compound	space group	theory	formation energy [eV per atom]
C$_{16}$H$_{22}$Br$_{6}$F$_{2}$Sb$_{2}$Sn	P$\bar{1}$	rVV10	-0.3
ClCuLaO$_{7}$Sb$_{2}$	P4/mmm	PBEsol	-1.6